Calculated properties

| crystal | symmetry | theory | remark | result | lab value |
|---|---|---|---|---|---|
| Na2O4SiZn | Pc | DFT-HSE06 | - | calculated minimum direct band gap 5.30 eV | - |
| AgKS | I4/mmm | DFT-PBE | - | calculated minimum direct band gap 2.18 eV | - |
| Ba3Er4O9 | P3 | DFT-HSE06 | 4f levels left out | calculated minimum direct band gap 4.92 eV | - |
| I6Rb2Sn | P4/mnc | DFT-HSE06 | - | calculated minimum direct band gap 1.38 eV | - |
| MnO8Re2 | C2/m | DFT-HSE06 | - | calculated minimum direct band gap 3.49 eV | - |
| Y3Cu3Sb4 | I-43d | DFT-HSE06 | - | calculated minimum direct band gap 0.69 eV | - |
| AlBeLi2NaS4 | Cc | r²SCANh | - | calculated minimum direct band gap 5.01 eV; mass density 2.12 g/cc; ΔE vs. competing phases 61 meV atom⁻¹ | - |
| Ba2PdTiO5 | Pmm2 | DFT-HSE06 | - | calculated minimum direct band gap 2.01 eV | - |
| calcite-type BInO3 | R-3c | r²SCANh | - | calculated minimum direct band gap 5.06 eV; mass density 5.54 g/cc; ΔE vs. competing phases -96 meV atom⁻¹ | - |
| Ba3KSbSn | R3m | DFT-HSE06 | - | calculated minimum direct band gap 0.84 eV | - |
| O4TiV | Cmc21 | r²SCAN+rVV10 | - | calculated minimum direct band gap 0.22 eV | - |
| Na2TeO4 | Pbcn | DFT-HSE06 | - | calculated minimum direct band gap 3.89 eV | - |
| Cs2FeTiO4 | C2 | r²SCAN+U | - | calculated minimum direct band gap 2.23 eV | - |
| F2Mg | C2/m | DFT-HSE06 | - | calculated minimum direct band gap 9.01 eV; mass density 2.70 g/cc | F2Mg (P42/mnm): band gap = 12.0 eV, density = 3.18 g/cm³ (Irtran 1) |
| CsIrO4 | C2/c | DFT-HSE06 | - | calculated minimum direct band gap 1.89 eV | - |
| Cs3HP2Zn | Cm | DFT-HSE06 | - | calculated minimum direct band gap 2.17 eV | - |